DFT results

## In2Sn in P-3m1
r2SCAN meta-GGA results
density: 7.21 g/cm³
cohesive energy: 2.60 eV/atom
states at Fermi level: 0.52 per eV per atom

## GeHg2Te4 in I-42m, start: r²SCAN, carriers: electrons
G0W0 from r2SCAN, with spin-orbit coupling where it matters, at 300 K results
density-of-states mass of the electrons by G0W0: 0.13 mₑ

## AlGa4KP6Sn in P3m1
HSE06 hybrid DFT results
formation energy: -0.50 eV/atom

## AlBrCl5GaH4S2 in P1, gap: G0W0
G0W0 from r2SCAN results
calculated least direct gap by G0W0, before the exciton: 7.00 eV

## CrLiO4Pd in Imma, double counting: fixed, bands: r2scan, kelvin: 600, wavelength: 633
r2SCAN+DMFT at 600 K with no U on the anions and a fixed double counting, paramagnetic, at long wavelengths results
long-wave refractive index by DMFT: 2.85

## IrOs2Zr6(109) in I4/mmm
r2SCAN meta-GGA results
surface energy: 1.77 J/m2

## antimony(III) oxyfluoride in P41
r2SCAN meta-GGA results
density: 4.90 g/cm³
cohesive energy: 3.91 eV/atom

## Ge5S6 in C2/m
r2SCAN+D4 results
shear modulus: 15 GPa
Young's modulus: 36 GPa